DFT results

compound  space group  case  theory  remark  result  experiment
CdSe  Fm-3m  -  PBE  -  aggregate compressional wave velocity V_P 3.808 km s⁻¹; transverse acoustic velocity v_T in polycrystalline form 2.014 km s⁻¹; θ_D from the mean sound velocity 233.4 K  CdSe (P63mc): longitudinal speed of sound 3.63 km/s, transverse speed of sound 1.59 km/s, Debye temperature 180 K
In2GaSe3  -  2D sheet  PBE0@PBE  doubtful  electron affinity (EA) 3.9 eV  -
rhombohedral ordered Sc0.75In0.25N  R-3m  (11-20) slab, t_film = 6.4 Å  PBEsol  -  E_surf 2.4 J/m^2  -
trigonal ordered In0.5Ga0.5N  P3m1  (11-20) slab, t_film = 5.0 Å  LDA  -  E_surf 1.7 J/m^2  -